Crystal, Space group, System, Method, Remark, Result
hexagonal YScPt, No. 189, "(10-10) slab, d_slab = 18.3 Å", PBEsol, -, calculated band gap 0.0 eV
tetragonal KNbO₃, No. 99, "Ru atom occupying a Nb lattice site (Ru_Nb), 1-in-8 replacement", HSE06, -, calculated widest gap near the Fermi level 2.072 eV; calculated gap between filled and empty levels 2.072 eV; net spin moment of the cell 3 μB; largest spin moment on one atom 1.983 μB
YPtAuIn, F-43m, -, r²SCAN, -, density of states within about 0.4 eV of the Fermi level 0.436 states/eV per atom
tetragonal RhPtNi₂, No. 119, -, optB88-vdW, -, density of states within about 0.2 eV of the Fermi level 1.841 states/eV per atom; mean Fermi velocity 2.142 10⁵ m/s; spin polarisation near the Fermi level 1.03 %; largest spin moment on one atom 0.467 μB
orthorhombic RuPt₄NiGe₄, No. 38, "neutral Pt vacancy defect (Vac_Pt) (site 2 of 2), 30-atom cell, chemical potentials of the pure elements", r²SCAN+rVV10, -, formation energy 1.3 eV
Rb2NbCl6, Fm-3m, "(111) surface, 23.0 Å film", PET-OMAD-S (machine-learned potential), -, surface energy 0.1 J/m²
Sc5Bi, Cmmm, -, WC, -, density of states within about 0.2 eV of the Fermi level 1.689 states/eV per atom
tetragonal ordered Hf₀.₇₅Zr₀.₂₅O₂, No. 121, "neutral O vacancy defect (Vac_O) (next to 1 Hf and 1 Zr), 24-atom cell, chemical potentials of the pure elements", r²SCAN+rVV10, doubtful: it includes the strain energy of another functional's geometry, formation energy 6.6 eV
tetragonal Rb₂MgCl₂Br₂, No. 139, "(100) slab, d_slab = 10.0 Å", HSE06, -, calculated smallest direct gap 5.135 eV
cubic MnRh₂Ga, No. 225, "(110) slab, d_slab = 8.4 Å", HSE06, -, work function 4.5 eV
monoclinic VPt₂SSe₅, No. 8, -, HSE06+D3(BJ), -, net magnetic moment 0.1 μB per atom
tetragonal Co₃CuAl₄, No. 123, "(110) slab, d_slab = 6.0 Å", r²SCAN, -, density of states within about 0.2 eV of the Fermi level 0.691 states/eV per atom
monoclinic Zr₂TiVTe₈, No. 12, -, r²SCAN+D3(BJ), -, net magnetic moment 0.1 μB per atom
trigonal GeSb₄Te₇, -, "Ni atom occupying a Ge lattice site (Ni_Ge), 1-in-4 replacement", rVV10, -, substitution energy 0.9 eV
Hf3Ir2Au3, P-62m, "Li substituting for Au, 1 in 9", HSE06, doubtful: it includes the strain energy of another functional's geometry, substitution energy 0.4 eV
Bi2MnNiO6, P21/c, "neutral Mn-on-Ni antisite, 40-atom cell, from the pure elements", PBEsol, -, formation energy -1.7 eV
monoclinic In₆GaAs₂Sb₅, No. 8, -, HISS, -, calculated gap between filled and empty levels 0.000 eV
rhombohedral Hf₃Zr₂CN₄, No. 160, "neutral Hf vacancy defect (Vac_Hf) (site 2 of 3), 30-atom simulation cell", r²SCAN+SOC, -, density of states within about 0.4 eV of the Fermi level 0.229 states/eV per atom
tetragonal Zr₃Pd₂Al, No. 123, -, AM05, -, density of states within about 0.4 eV of the Fermi level 0.902 states/eV per atom
monoclinic TaNbO₅, No. 5, -, HSE06, -, calculated widest gap near the Fermi level 4.316 eV; calculated gap between filled and empty levels 4.316 eV
rhombohedral BaMoF₆, No. 166, "(11-20) slab, d_slab = 3.7 Å", PBEsol, -, largest spin moment on one atom 1.204 μB
EuCrO4, I41/amd, -, HSE06, -, largest spin moment on one atom 5.933 μB
monoclinic RuIr₂Co, No. 8, -, PET-OMat-S (machine-learned potential), -, formation energy 0.0 eV per atom
MgRh4Zn3, R-3m, "(11-20) surface, 6.4 Å film", PBEsol, -, density of states within about 0.2 eV of the Fermi level 0.964 states/eV per atom
orthorhombic Ba₂Pt₃, No. 64, "(110) slab, d_slab = 7.3 Å", r²SCAN, -, density of states within about 0.2 eV of the Fermi level 0.476 states/eV per atom
orthorhombic Ti₂TaSi₆, No. 21, -, HSE06, -, density of states within about 0.4 eV of the Fermi level 0.236 states/eV per atom
hexagonal Hf₆PdGa₂, No. 189, "(10-10) slab, d_slab = 20.2 Å", LDA, -, work function 3.8 eV
tetragonal Sr₂Cu₄GaSn₃, No. 115, "neutral Sn vacancy defect (Vac_Sn) (5-fold site), 30-atom cell, chemical potentials of the pure elements", PBEsol, doubtful, formation energy 2.1 eV
TiNb14Al, P4/mmm, "neutral Ti-on-Nb antisite (site 2 of 5), 32-atom cell", HSE06, -, density of states within about 0.4 eV of the Fermi level 1.005 states/eV per atom
LuScO2, R-3m, "(11-20) surface, 3.5 Å film", MS-B86bl, doubtful: it includes the strain energy of another functional's geometry, surface energy 0.9 J/m²
tetragonal ZrNbGa, No. 129, "neutral Nb on the Zr site (Nb_Zr), 24-atom simulation cell", r²SCAN, -, density of states within about 0.4 eV of the Fermi level 0.732 states/eV per atom
K2MgC2O6, R-3m, "Al substituting for C, 1 in 8", PBEsol, -, substitution energy 0.6 eV